Simulation summary

crystal	space group	system	method	remark	distance from Hg to N (the 4 nearest N) [Å]	stretching force constant between Hg and N (the 4 nearest N) [eV/Å²]
wurtzite GaN	P63mc	Hg on Ga's site, charge -1	HSE	from a small supercell, whose images affect the defect strongly	2.21	6.5